Computed values

[PET-OMat-S (machine-learned potential)] NiTiSi4 [R-3m]: C44 = 88.75 GPa
[Stillinger-Weber (force field)] ZnHgSeTe [R3m]: C44 = 20.03 GPa
[MACE-MPA-0 (machine-learned potential)] Tl3Cl2I [P-6m2]: C44 = 6.42 GPa
[PET-MAD-S 1.6 (machine-learned potential)] Sn2SiGe3 [P3m1]: C44 = 27.65 GPa, Poisson's ratio (Voigt–Reuss–Hill average) = 0.271, Vickers hardness (empirical model) = 4.561 GPa, aggregate compressional wave velocity V_P = 4.361 km/s, speed of sound (shear waves, polycrystal) = 2.446 km/s, Debye characteristic temperature from elastic data = 271.8 K
[PBE] Sr3AlN3 [P63/m]: C44 = 36.84 GPa, Poisson's ratio (Voigt–Reuss–Hill average) = 0.249, aggregate compressional wave velocity V_P = 4.997 km/s, speed of sound (shear waves, polycrystal) = 2.888 km/s, Debye characteristic temperature from elastic data = 354.6 K
[PET-OMAD-S (machine-learned potential)] Ta3W3Al2 [R32]: C44 = 110.6 GPa
[EAM (force field)] Ni4Pd8PtCo3 [R3m]: C44 = 51.14 GPa, ω_max(Γ) of the simulation cell = 270.8 cm^-1
[PET-OMat-S (machine-learned potential)] AlCdTi4C2 [P-6m2]: C44 = 54.25 GPa
[SevenNet-l3i5 (machine-learned potential)] Al8P4SbAs3 [R3m]: C44 = 28.72 GPa, ω_max(Γ) of the simulation cell = 389.4 cm^-1, energy of mixing ΔE_mix (reference states: Al2PAs and Al2PSb, both in space group R3m) = 13.18 meV/atom
[PET-OMat-S (machine-learned potential)] GaTlTe2 [I4/mcm]: C44 = 9.77 GPa, Poisson's ratio (Voigt–Reuss–Hill average) = 0.265, aggregate compressional wave velocity V_P = 2.248 km/s, speed of sound (shear waves, polycrystal) = 1.271 km/s, Debye characteristic temperature from elastic data = 131.9 K; vs measured: Debye temperature = 155 K (TlSe type)
[r2SCAN] GaInO3 [R3c]: C44 = 71.11 GPa, Poisson's ratio (Voigt–Reuss–Hill average) = 0.309, aggregate compressional wave velocity V_P = 6.480 km/s, speed of sound (shear waves, polycrystal) = 3.407 km/s, Debye characteristic temperature from elastic data = 510.2 K
[PET-OMat-S (machine-learned potential)] MoW2N3 [P3m1]: C44 = 48.66 GPa
[PET-OMAD-S+D3(BJ) (machine-learned potential)] Zn2Cd2S3Te [P3m1]: C44 = 15.99 GPa, Poisson's ratio (Voigt–Reuss–Hill average) = 0.366, aggregate compressional wave velocity V_P = 4.073 km/s, speed of sound (shear waves, polycrystal) = 1.872 km/s, Debye characteristic temperature from elastic data = 220.5 K
[MACE-MPA-0 (machine-learned potential)] LaSi2NbO8 [I-4m2]: C44 = 43.69 GPa, Poisson's ratio (Voigt–Reuss–Hill average) = 0.349, aggregate compressional wave velocity V_P = 7.079 km/s, speed of sound (shear waves, polycrystal) = 3.413 km/s, Debye characteristic temperature from elastic data = 495.5 K
[SevenNet-l3i5 (machine-learned potential)] BaSr2HfTi2O9 [P-3m1]: C44 = 96.89 GPa, ω_max(Γ) of the simulation cell = 801.4 cm^-1, Poisson's ratio (Voigt–Reuss–Hill average) = 0.256, aggregate compressional wave velocity V_P = 6.841 km/s, speed of sound (shear waves, polycrystal) = 3.919 km/s, Debye characteristic temperature from elastic data = 549.1 K
[PET-MAD-S 1.6 (machine-learned potential)] NbSi3C4 [R3m]: C44 = 87.91 GPa, Poisson's ratio (Voigt–Reuss–Hill average) = 0.241, aggregate compressional wave velocity V_P = 9.483 km/s, speed of sound (shear waves, polycrystal) = 5.537 km/s, Debye characteristic temperature from elastic data = 815.8 K
[PET-MAD-S 1.6 (machine-learned potential)] Hg5SSe2Te2 [R3m]: C44 = 10.80 GPa
[SevenNet-0+D3(BJ) (machine-learned potential)] SbNbN2Cl2 [R3m]: C44 = 14.00 GPa, Poisson's ratio (Voigt–Reuss–Hill average) = 0.402
[optB88-vdW] CdPSe3 [R-3]: C44 = 10.67 GPa, Poisson's ratio (Voigt–Reuss–Hill average) = 0.286
[PET-OMat-S (machine-learned potential)] Zr2VN3 [P-3m1]: C44 = 161.2 GPa, Poisson's ratio (Voigt–Reuss–Hill average) = 0.274, aggregate compressional wave velocity V_P = 7.648 km/s, speed of sound (shear waves, polycrystal) = 4.266 km/s, Debye characteristic temperature from elastic data = 634.5 K
[PET-MAD-S 1.6+D3(BJ) (machine-learned potential)] BiSbSeTe2 [R3m]: C44 = 21.67 GPa, Poisson's ratio (Voigt–Reuss–Hill average) = 0.251
[PET-MAD-S 1.6 (machine-learned potential)] CdZn4S5 [R3m]: C44 = 23.51 GPa
[PET-OMat-S (machine-learned potential)] AlVC2 [P63mc]: C44 = 68.54 GPa
[PBEsol] GaAl3Ag4O8 [R-3m]: C44 = 19.14 GPa, energy of mixing ΔE_mix (reference states: AgGaO2 and AgAlO2, both in space group R-3m) = 5.110 meV/atom, Poisson's ratio (Voigt–Reuss–Hill average) = 0.341